Computed values

At the r2SCAN meta-GGA level, Be2CdCaF8 (#82) shows a crystallographic density Dx of 4.17 g/cm3, a ΔE vs. competing phases of 7 meV per atom and a cohesive energy of 4.90 eV/atom.
According to r2SCAN+U, the (10-1) surface of titanium borate (TiBO3) (#15) (on: cation) has an Ead of H2O on a metal(loid) cation of -1.27 eV, an Ead of NH3 on a metal(loid) cation of -1.34 eV and an adsorption energy difference (H2O minus NH3) at a metal or metalloid cation site of 0.08 eV.